When a freestanding sheet of boron nitride (BN) (space group P-6m2, #187) (5 layers) is calculated with rev-vdW-DF2 (remark: doubtful: two programs disagree under rev-vdW-DF2), the effective mass of electrons is 0.54 m₀.
We ran PBE+D3(BJ) on Bi2Sb2S3TeSe2 (space group Pm, #6) and found that its effective mass of electrons is 0.21 m₀.
When Al4Sb2AsBi (space group I-42m) is calculated with PBE, the effective mass of electrons is 0.06 m₀.
When a sheet of Hf3S5Se (space group Cm) (2 layers) is calculated with vdW-DF-cx (remark: doubtful), the effective mass of electrons is 0.41 m₀.
We ran PBE on a freestanding sheet of rhombohedral germanium selenide (2 layers) and found that its effective mass of electrons is 0.32 m₀.
We ran r2SCAN+D3(BJ) on CdLi6Br8 (space group Fm-3m, #225) and found that its effective mass of electrons is 0.39 m₀.
We ran PBE on LiSbTi2O6 (space group R3) (remark: doubtful) and found that its effective mass of electrons is 2.14 m₀.
When CdMgCl2Br2 (space group Cm, #8) is calculated with r2SCAN+rVV10, the effective mass of electrons is 0.40 m₀.
We ran LDA on MoWSSe3 (space group Cm, #8) (remark: doubtful) and found that its effective mass of electrons is 0.54 m₀.
When Si6SnC5 (space group P31m, #157) is calculated with r2SCAN, the effective mass of electrons is 0.47 m₀.
We ran RPBE on NaLaOSe (space group R3m) and found that its effective mass of electrons is 0.49 m₀.
When a freestanding sheet of ordered GaTe0.5S0.5 (space group R3m, #160) (2 layers) is calculated with SCAN, the effective mass of electrons is 0.20 m₀.
We ran LDA on a freestanding sheet of 1T-hafnium disulfide (3 layers) and found that its effective mass of electrons is 0.43 m₀.
We ran PBE on Ta2Br5Cl3 (space group Cm) and found that its effective mass of electrons is 1.73 m₀.
When GeHfSiO6 (space group P2, #3) is calculated with PBE, the effective mass of electrons is 0.66 m₀.
We ran optB88-vdW on AlInO3 (space group R3c, #161) and found that its effective mass of electrons is 0.29 m₀.